Simulation summary

crystal, system, method, remark, result
Ru(0001) with a quarter monolayer of atomic oxygen adsorbed at hcp hollows in a (2×2) arrangement, "surface Ru atom (bonded to 9 Ru, and to F of the adsorbate; 1.2 Å below the adsorbate-free surface's top heavy atom) beside reacted NF3 (split into FN (on Ru) and 2 × F (on Ru)), coverage = 0.99/nm2", r2SCAN ΔSCF on r2SCAN+rVV10 geometries, "its lab check passed, but had no case like this; other products may be lower", binding energy Eb of the ruthenium 3d5/2 level with respect to the Fermi energy after calibration to one experimental line 280.04 eV; Ru 3d5/2 core-level shift with respect to the substrate line 0.04 eV; initial-state contribution to the Ru 3d5/2 core-level shift relative to the substrate peak 0.12 eV; final-state contribution to the Ru 3d5/2 core-level shift relative to the substrate peak -0.08 eV
clean RuAl(110), "surface Ru atom (bonded to 6 Al and 4 Ru, and to 2 C and Co of the adsorbate; 0.2 Å above the adsorbate-free surface's top heavy atom) beside intact adsorbed dicobalt hexacarbonyl tert-butylacetylene, coverage = 1.00/nm2", PBEsol ΔSCF on r2SCAN+rVV10 geometries, "its lab check passed, but had no case like this; its calibration, in a metal, may not carry over; at best metastable, as a reacted form is lower", binding energy Eb of the ruthenium 3d5/2 level with respect to the Fermi energy after calibration to one experimental line 279.31 eV
bare C54-TiSi2(001), "Ru atom (bonded to 4 O, and to Si of the surface) of intact adsorbed RuO4, coverage 0.64 per nm²", RPBE ΔSCF on r2SCAN+rVV10 geometries, "its lab check passed, but had no case like this; the thin slab distorts; the surface is metastable, as it has a lower form; partly dissociated, with a bond stretched by over 18%; its calibration, in a metal, may not carry over; at best metastable, as a reacted form is lower; a bond of the surface opens; less sure for a transition metal in a compound", binding energy Eb of the ruthenium 3d5/2 level with respect to the Fermi energy after calibration to one experimental line 279.80 eV